| Crystal | Space group | Case | Functional | Remark | Calculated smallest direct gap [eV] |
|---|---|---|---|---|---|
| orthorhombic PbGeSi₆ | Amm2, orthorhombic | - | HSE12s | doubtful: the gap is so narrow that the bands may be crossed or inverted | 0.469 |
| trigonal HfSSe | P3m1, trigonal | (0001) biaxial strain, ε = +2% | HSE12s | - | 2.021 |
| tetragonal GaAsS₄ | I4̄, tetragonal | at p = 1.5 GPa | GLLB-SC | - | 3.454 |
| trigonal ordered In₀.₅Ga₀.₅Se | P3m1, trigonal | sheared by +4.5% between the [112̄0] and [0001] axes | RS-DDH | - | 1.391 |